First-principles data

[rev-vdW-DF2] reaction Ta(N(CH3)2)3N* → Ta(N(CH3)2)3* + N* on N-terminated ε-TaN(10-11) (remark: a lower path, on which other bonds change too, may exist): transition-state Ta–N bond length for the bond being broken = 3.33 Å, magnitude of the TS imaginary frequency with the slab atoms held fixed = 22 cm^-1, transition-state net Bader charge of the adsorbate = -0.59 e, ZPE correction to E_a,fwd = 0.03 eV